DFT results

cubic Ta3CuGe2C in Fd-3m; r2SCAN; shear elastic modulus: 94 GPa; E: 243 GPa
monoclinic In17NbSb6S36 in Pm; HSEsol; formation enthalpy: -0.57 eV atom⁻¹
Na4MoO4Te in P-42m; r2SCAN+rVV10; splitting between the lowest and next conduction bands at the conduction band minimum: 0.42 eV; minimum splitting between the top two valence bands near the VBM: 0.23 eV; hole effective mass in the lightest direction: 0.91 m0; abs(Ev↑ − Ev↓): 0.00 eV; separation ΔE between the top valence band and the next lower band at the hole band edge: 0.39 eV
Mg12Ni23VO36 in Cm; r2SCAN+U; theoretical bandgap energy: 1.28 eV
Ag11V12O36 in C2; r2SCAN+U (remark: the magnetic order is undecided); maximum magnetic moment on an individual atom: 0.17 μB; energy change from FM to the most stable non-FM ordering: 0.0 meV per magnetic atom
rhombohedral Sc2Fe3Al in R-3m; r2SCAN; shear elastic modulus: 71 GPa; E: 174 GPa
orthorhombic Sr4HfTi2O10 in Cmcm; HSE06; magnetic moment per atom: 0.00 μ_B/atom
(1 0 1) orthorhombic Be2AlSbTe2 surface in Pmmm; r2SCAN+rVV10; specific surface energy: 0.31 J/m2
orthorhombic MgAl2Si2O8 in Cmce; r2SCAN; formation enthalpy: -3.08 eV atom⁻¹
rhombohedral LiLa2FeO6 in R-3, element: O, u: Fe 1; r2SCAN+U with 1 eV on Fe; surface oxygen vacancy formation energy: 1.34 eV
CaF2 in P42/mnm; r2SCAN; shear elastic modulus: 23 GPa; E: 62 GPa [lab value: CaF2 (Fm-3m): Young's modulus 96 GPa; CaF2 (fluorite, Fm-3m): shear modulus 42.5 GPa]
trigonal KYZn4P4 in P-3m1; HSE06; theoretical minimum direct band gap: 1.84 eV
monoclinic BiGaHf2Ti4O16 in P2/c; G0W0 with spin-orbit coupling; theoretical bandgap energy: 3.35 eV
CaHfTeO6 in Pna21; r2SCAN; density: 6.45 g/cc; signed distance to the hull of all other phases (positive above): -14 meV atom⁻¹; cohesive energy per atom: 5.67 eV atom⁻¹
orthorhombic Li2MgSiTe2Se2 in Pmn21; r2SCAN+rVV10; volume per atom: 26.4 Å³/atom
tetragonal ThAgSbO in P4/nmm; r2SCAN; shear elastic modulus: 49 GPa; E: 126 GPa
(10-12) hexagonal Ca2PtSi3 surface in P6/mmm; r2SCAN; specific surface energy: 1.28 J/m2
Al4GeSiTe2 in I-42m, (102) surface; r2SCAN+rVV10; specific surface energy: 0.82 J/m2
hexagonal LiTaO2 in P63/mmc; r2SCAN+rVV10; formation enthalpy: -2.63 eV atom⁻¹
orthorhombic Cu2GeS3 (copper germanium sulfide) in Imm2; r2SCAN; magnetic moment per atom: 0.00 μ_B/atom
rhombohedral BiCuO3 in R3c; r2SCAN; volume per atom: 11.7 Å³/atom
triclinic Ag4AuRu3(SO4)8 in P-1; r2SCAN (remark: the magnetic order is undecided); maximum magnetic moment on an individual atom: 0.88 μB; Js: 0.09 T; absolute spin polarisation at the Fermi level: 100 %; energy change from FM to the most stable non-FM ordering: 0.1 meV per magnetic atom
monoclinic HgMoO4 (mercury(II) molybdate) in P2/c; r2SCAN+U; density: 7.66 g/cc; signed distance to the hull of all other phases (positive above): 39 meV atom⁻¹
monoclinic Co8(TeO4)(SO4)7 in Pm; r2SCAN+U; magnetic moment per atom: 0.00 μ_B/atom
monoclinic Cs4Ni2Te5S in Pm; r2SCAN+rVV10; shear elastic modulus: 9 GPa; E: 24 GPa
cubic ReTe3 in Im-3; r2SCAN+rVV10; formation enthalpy: 0.08 eV atom⁻¹
tetragonal Cs2K2Mg3F10 in I4/mmm; r2SCAN+rVV10; volume per atom: 14.6 Å³/atom
FeAl2VO6 in R3; HSE06; theoretical bandgap energy: 2.50 eV
tetragonal Be4PaN4 in I4/m; r2SCAN (remark: the magnetic order is undecided); magnetic moment per atom: 0.09 μ_B/atom
CuAl3O6 in Cm; r2SCAN+U; magnetic moment per atom: 0.00 μ_B/atom
tetragonal ZrTaC2 in I41/amd; r2SCAN; magnetic moment per atom: 0.00 μ_B/atom
(0 1 0) monoclinic Pd2GaSi surface in P21; r2SCAN; specific surface energy: 0.97 J/m2